DFT results

formula, symmetry, method, result
monoclinic DyO3V, "P2_1/c, monoclinic", r²SCAN+U, non-4f contribution to the total magnetic moment 0.00 μB per formula unit
tetragonal BaFeS5Sm2, "I4/mcm, tetragonal", r²SCAN, non-4f contribution to the total magnetic moment 4 μB per formula unit; μ₀M (excl. 4f moments) 0.23 T